LiBaB3S6 in Cc, monoclinic
functional: r²SCAN
elastic constant (C46): 2.9 GPa

NiMnCr2O6 in R3, rhombohedral
functional: r²SCAN+U and HSE06
elastic constant (C11): 382 GPa
elastic constant (C12): 156 GPa
elastic constant (C13): 150 GPa
elastic constant (C33): 344 GPa
elastic constant (C44): 134 GPa
elastic constant (C14): -5.1 GPa

Ag2MgTiSe4 in I-4, tetragonal
functional: r²SCAN+rVV10 and r²SCAN
elastic constant (C16): 0.4 GPa

AgAlTeSe in I212121, orthorhombic
functional: r²SCAN+rVV10 and r²SCAN
elastic constant (C11): 67.8 GPa
elastic constant (C12): 45.6 GPa
elastic constant (C13): 46.1 GPa
elastic constant (C22): 73.0 GPa
elastic constant (C23): 48.5 GPa
elastic constant (C33): 63.0 GPa

BaCaMgSbP in Cmc21, orthorhombic
functional: r²SCAN+rVV10 and r²SCAN
elastic constant (C44): 17.7 GPa
elastic constant (C55): 32.8 GPa
elastic constant (C66): 40.5 GPa

ordered CdSe0.25S0.75 in R3m, rhombohedral
functional: r²SCAN+rVV10 and r²SCAN
elastic constant (C11): 87.1 GPa
elastic constant (C12): 49.8 GPa
elastic constant (C13): 44.8 GPa
elastic constant (C33): 92.8 GPa
elastic constant (C44): 13.2 GPa
elastic constant (C14): 7.2 GPa

ZnS in P3m1
functional: r²SCAN
elastic constant (C11): 129 GPa
elastic constant (C12): 59.8 GPa
elastic constant (C13): 45.2 GPa
elastic constant (C33): 148 GPa
elastic constant (C44): 30.3 GPa
elastic constant (C14): 0.0 GPa

Ag2HgGeTeS3 in Cm, monoclinic
functional: r²SCAN+rVV10 and r²SCAN
elastic constant (C46): -0.7 GPa

AgFe(SeO3)2 in Pna21
functional: r²SCAN+U and HSE06
elastic constant (C11): 80.2 GPa
elastic constant (C12): 44.7 GPa
elastic constant (C13): 45.7 GPa
elastic constant (C22): 129 GPa
elastic constant (C23): 31.4 GPa
elastic constant (C33): 63.3 GPa

TaSb3O8 in Pc
functional: r²SCAN
elastic constant (C44): 58.0 GPa
elastic constant (C55): 48.7 GPa
elastic constant (C66): 111 GPa
elastic constant (C15): 0.6 GPa
elastic constant (C25): 2.6 GPa
elastic constant (C35): 1.2 GPa

Ag2HgSI2 in Cmc21
functional: r²SCAN+rVV10 and r²SCAN
elastic constant (C44): 2.4 GPa
elastic constant (C55): 6.5 GPa
elastic constant (C66): 6.0 GPa

ordered Mg0.25Cd0.75S in P-43m, cubic
functional: r²SCAN+rVV10 and r²SCAN
elastic constant (C11): 74.6 GPa
elastic constant (C12): 56.5 GPa
elastic constant (C44): 25.9 GPa

CdZn2O3 in Cc, monoclinic
functional: r²SCAN
elastic constant (C44): 28.3 GPa
elastic constant (C55): 24.8 GPa
elastic constant (C66): 38.1 GPa
elastic constant (C15): 19.8 GPa
elastic constant (C25): -15.1 GPa
elastic constant (C35): 0.8 GPa

CaFe2Si4O12 in C2, monoclinic
functional: r²SCAN+U and HSE06
elastic constant (C46): 2.6 GPa

CuAl2CrTi2S8 in Cm
functional: r²SCAN+U and HSE06
elastic constant (C44): 36.1 GPa
elastic constant (C55): 40.7 GPa
elastic constant (C66): 41.5 GPa
elastic constant (C15): -9.8 GPa
elastic constant (C25): 8.2 GPa
elastic constant (C35): -0.7 GPa

ordered In0.75Al0.25P in P-43m, cubic
functional: r²SCAN
elastic constant (C11): 107 GPa
elastic constant (C12): 57.3 GPa
elastic constant (C44): 49.9 GPa

Zn(N3)2 in C2
functional: r²SCAN
elastic constant (C46): 1.0 GPa

ZnCr2O7 in P21, monoclinic
functional: r²SCAN
elastic constant (C46): -1.2 GPa

Na2UTeO7 in Ama2, orthorhombic
functional: r²SCAN
elastic constant (C11): 190 GPa
elastic constant (C12): 69.2 GPa
elastic constant (C13): 45.3 GPa
elastic constant (C22): 169 GPa
elastic constant (C23): 61.2 GPa
elastic constant (C33): 98.8 GPa

ordered CaGe0.5Si0.5N2 in I-4, tetragonal
functional: r²SCAN
elastic constant (C11): 334 GPa
elastic constant (C12): 73.3 GPa
elastic constant (C13): 105 GPa
elastic constant (C33): 128 GPa
elastic constant (C44): 104 GPa
elastic constant (C66): 34.8 GPa

ordered Cd0.2Zn0.8Se0.8S0.2 in Imm2, orthorhombic
functional: r²SCAN
elastic constant (C11): 106 GPa
elastic constant (C12): 32.0 GPa
elastic constant (C13): 53.1 GPa
elastic constant (C22): 108 GPa
elastic constant (C23): 53.9 GPa
elastic constant (C33): 87.2 GPa

BaCu2ZrS4 in I222, orthorhombic
functional: r²SCAN
elastic constant (C11): 83.9 GPa
elastic constant (C12): 25.3 GPa
elastic constant (C13): 22.4 GPa
elastic constant (C22): 44.4 GPa
elastic constant (C23): 17.6 GPa
elastic constant (C33): 58.4 GPa

BiMgO2F in P4mm, tetragonal
functional: r²SCAN
elastic constant (C11): 170 GPa
elastic constant (C12): 88.2 GPa
elastic constant (C13): 39.5 GPa
elastic constant (C33): 50.3 GPa
elastic constant (C44): 22.2 GPa
elastic constant (C66): 97.7 GPa

In2Te3 in Imm2, orthorhombic
functional: r²SCAN+rVV10 and r²SCAN
elastic constant (C11): 55.7 GPa
elastic constant (C12): 7.1 GPa
elastic constant (C13): 17.3 GPa
elastic constant (C22): 50.3 GPa
elastic constant (C23): 18.5 GPa
elastic constant (C33): 33.9 GPa